Compound, Space group, System, Functional, Remark, Result, experiment
(110)-oriented Cu2CoRu surface, P4/mmm, slab thickness = 5.3 Å, r²SCAN, doubtful: the cell isn't fully relaxed, magnetic moment 0.85 μB/atom, -
LaRuCo2, R3m, "(11-20) surface, 4.1 Å film", r2SCAN+rVV10, -, DOS near EF (about ±0.2 eV) 0.665 states/eV per atom; spin polarization ratio near the Fermi energy -29.05 %; maximum local spin moment 2.074 μB, -
Ti3VC2P2, P3m1, "(11-20) surface, 4.7 Å film", HSE, -, workfunction 4.16 eV, -
Ru2Co2CuAl5, P4/mmm, -, HSE, -, DOS near EF (about ±0.4 eV) 0.216 states/eV per atom, -
(010)-oriented Sc3AsTe3 surface, P21/m, slab thickness = 3.9 Å, HSE, doubtful: this k-mesh is coarse for a metal, CBM depth below vacuum 4.06 eV, -
HfIn2O5, -, "thin film exposing the (001) face, approximately 11 Å thick, indexed in the ordered unit cell, with V on the outermost In sites", GGA-PBEsol, -, average distance from each atom to its closest neighbor 1.971 Å; thickness excluding van der Waals radii 8.226 Å; substituent–host nearest-neighbor distance in the film 1.730 Å, -
Al4GaP2As3, R3m, "neutral P-on-As antisite (site 2 of 3), 70 atoms per supercell", r2SCAN+D4, -, theoretical largest spacing between adjacent energy levels near the Fermi level 1.576 eV; theoretical gap between the highest occupied and lowest unoccupied levels 1.576 eV, -
CuAgAsO4, I-4, "Pt at the Ag position, sublattice concentration 1/4", GGA-PBEsol, "doubtful: the moment doesn't fit the electron count, so bands are partly filled on this k-mesh", theoretical gap between the highest occupied and lowest unoccupied levels 0.000 eV, -
Al6Ga2Co, P-62m, -, HSE03, -, theoretical band gap 0.00 eV, -
Sr5As3, P63/mcm, "La at the Sr position (14-fold site), sublattice concentration 1/30", HSE, -, DOS near EF (about ±0.4 eV) 0.195 states/eV per atom, -
Ti3ZrO8, P-4m2, "neutral Ti vacancy (site 2 of 2), 48 atoms per supercell", r²SCAN, -, mean radial shift ⟨Δr⟩ of the defect's first neighbours (negative if inward) 0.256 Å; max. displacement of host atoms 0.606 Å, -
BiLa2Te, R-3m, "Se at the Te position, sublattice concentration 1/7", MS-PBEl, -, DOS near EF (about ±0.4 eV) 0.464 states/eV per atom, -
MgTeO4, F-43m, -, SCAN0, -, onset energy of strong light absorption (abs. coeff. 10/μm) 6.810 eV; reflectance at 589 nm 2.602 %; refractive index n (λ = 589 nm) 1.385; extinction coefficient at 589 nm 0.000; refractive index n (λ = 193 nm) 1.634; extinction coefficient at 193 nm 0.015, -
InAuNi2Sb, P3m1, -, HSE, -, DOS near EF (about ±0.4 eV) 0.331 states/eV per atom, -
(100)-oriented Sc2Se surface, Pnma, slab thickness = 10.8 Å, r²SCAN, -, surface energy 0.91 J m⁻², -
RhIrGe4, I41/amd, -, r2SCAN+SOC, -, DOS near EF (about ±0.4 eV) 0.394 states/eV per atom, -
AlPtRh2, I-4m2, -, r²SCAN, -, DOS near EF (about ±0.4 eV) 0.968 states/eV per atom, -
(010)-oriented Al2Ga2InSb5 surface, Cm, slab thickness = 8.8 Å, GGA-PBEsol, -, ionisation energy 4.70 eV, -
Au2Cu, I4/mmm, "(001) surface, 11.0 Å film", GGA-PBEsol, -, surface energy 0.99 J m⁻², -
W2B, I4/mcm, "Pb at the W position, Pb doping level: 25%", LDA, -, DOS near EF (about ±0.4 eV) 0.479 states/eV per atom, -
CuInHfO4, Pmc21, -, GGA-PBEsol, -, DOS near EF (about ±0.4 eV) 0.190 states/eV per atom, -
(010)-oriented CrV11 surface, Cmmm, slab thickness = 18.8 Å, HSE, doubtful: it includes the strain energy of another functional's geometry, surface energy 2.68 J m⁻², -
Rh3IrMg4, R-3m, -, GGA-PBEsol, -, DOS near EF (about ±0.4 eV) 0.809 states/eV per atom, -
(110)-oriented NbTaTi3 surface, C2/m, slab thickness = 9.6 Å, BEEF-vdW, -, DOS near EF (about ±0.2 eV) 1.640 states/eV per atom, -
Mg2LaZn2, I4/mmm, -, PET-OMat-S (machine-learned potential), without LO-TO splitting, top zone-centre optical mode 263 cm⁻¹, -
Cd5S2Se3, Cm, "neutral Se vacancy (site 2 of 3), 30 atoms per supercell", DD-r2SCANH, -, theoretical largest spacing between adjacent energy levels near the Fermi level 1.936 eV; theoretical gap between the highest occupied and lowest unoccupied levels 1.936 eV, -
(100)-oriented AlAg8 surface, I4/mmm, slab thickness = 12.8 Å, HSE, doubtful, workfunction 4.04 eV, -
(100)-oriented ZnHgTe2 surface, Pmn21, slab thickness = 8.9 Å, HSE, -, "theoretical direct gap Eg,dir 1.817 eV", -
IrLaCa2Sr, P4/mmm, "neutral Ca vacancy (site 2 of 2), 30-atom supercell, referenced to the pure elements", PET-OMat-S (machine-learned potential), -, energy of formation 1.06 eV, -
HfSSe, P21/m, "two-dimensional crystal, 1-layer-thick film", HSE06+D3(BJ), -, theoretical band gap 1.53 eV, -
K2Cu2GeS4, P2/c, -, HSE, -, theoretical largest spacing between adjacent energy levels near the Fermi level 2.652 eV; theoretical gap between the highest occupied and lowest unoccupied levels 2.652 eV, K2Cu2GeS4 (monoclinic): band gap = 2.3 eV (single crystal)
β-InSe, P63/mmc, "Mo substituting for Se, 1 in 16", DD-PBE0, -, total magnetic moment per cell 2 μB; maximum local spin moment 1.704 μB, -